Calculated properties

Task: estimate the DFT-HSE06 result for TiP2O6F2 [P-3].
Answer: calculated monolayer bandgap Eg 5.09 eV

Q: What does DFT-r2SCAN give for the (331) surface of Gd2V2O7 [Fd-3m] (ending in O over O, 2 Gd (out of Gd3VO4) and O and, on the other side, ending in GdVO4 (out of Gd3VO4) over 2 O)?
A: The mean surface energy γ is 0.96 J/m² and the mean tensile surface stress averaged over in-plane directions is 1.0 N/m.

Task: estimate the r2SCAN+U result for the BaVOF₄ (110) surface [Fdd2] (terminated by OF over F).
Answer: outward relaxation of surface O atoms relative to the slab center -0.10 Å and outward relaxation of surface F atoms relative to the slab center -0.19 Å

Task: estimate the DFT-r2SCAN result for S on O's site next to Ti on Ga's site in β-Ga2O3 [C2/m] (remark: S_O–Ti_Ga(+5) may not be converged).
Answer: charge-state transition level (5+/3+) referenced to the VBM 0.08 eV

Task: estimate the DD-RSH-CAM result for Se on Cd's site in Cd4BeSe5 [I-4].
Answer: charge-state transition level (2+/+) referenced to the VBM 0.36 eV, charge-state transition level (2+/+) under the CBM 2.09 eV, charge-state transition level (+/0) referenced to the VBM 0.68 eV, charge-state transition level (+/0) under the CBM 1.76 eV, charge-state transition level (0/2-) referenced to the VBM 2.00 eV and charge-state transition level (0/2-) under the CBM 0.45 eV

Q: What does DFT-r2SCAN give for the V-phase Sc₂AlSi₂ (310) surface (terminated by Si over Sc)?
A: The isotropic part of the surface stress tensor (positive for tension) is 1.6 N/m.

Q: What does r2SCAN+rVV10 give for the (11-1) surface of C8H10K2N2Zn [C2/c] (ending in H over half a plane of H, H and C, from the bulk band edges)?
A: The CBM depth below vacuum is 0.33 eV.

Q: What does r2SCAN with HSE06 band edges give for a S-on-Zn antisite defect in ordered ZnSe₀.₅S₀.₅ [R3m] (site 3a at 0 0 0, in the growth that favours it most) (remark: further charges may be stable)?
A: The defect formation energy at the valence band maximum (q = +2) is 1.93 eV, the defect formation energy at the valence band maximum (q = +1) is 2.06 eV, the defect formation energy at the valence band maximum (q = 0) is 2.60 eV, the defect formation energy at the valence band maximum (q = -1) is 4.20 eV and the defect formation energy at the valence band maximum (q = -2) is 5.77 eV.